DFT results

oxygen interstitial near the heterointerface of an amorphous Al₂O₃ film on amorphous SiO₂, 2.7 Å into the amorphous Al2O3 from interface 1, bonded to 1 Al + 1 Si at charge 0, bonded to 3 Al at charge -2 | HSE06 (remark: one site in one model; includes a wider rearrangement of the stack; the defect moves or rebonds away from this site; not converged with the cell's size; this method missed its lab check) | transition level above valence band of amorphous Al2O3 (0/-2) 1.25 eV | transition level below conduction band of amorphous Al2O3 (0/-2) 4.19 eV | transition level above valence band of amorphous SiO2 (0/-2) 1.77 eV | transition level below conduction band of amorphous SiO2 (0/-2) 5.70 eV